| Compound | Space group | Case | Theory | Result |
|---|---|---|---|---|
| Au on Pd(100) at −2% strain, at 310 K and 0.2 ML/s | - | - | GGA-PBE | barrier for diffusion down a step 0.483 eV |
| SnCl2F2 | I4/mmm | - | r2SCAN+rVV10 | m_h* along the heaviest direction 20.07 m_e; vertical energy spacing from the valence band edge to the next band below 0.00 eV; minimum energy separation to the next conduction band for states near the CBM 4.85 eV; minimum energy spacing between the highest and second-highest valence bands near the band edge 0.00 eV |
| thallium cadmium triiodide | Pnma, No. 62 | Cd-site Na (Na_Cd) | r2SCAN+rVV10 | Huang-Rhys factor of the defect 83.1; emission linewidth at RT 0.52 eV |
| Bi2ILaO4 | P4/mmm, No. 123 | - | HSE06 hybrid DFT | computed smallest valence-to-conduction band separation at the same k-point 2.49 eV |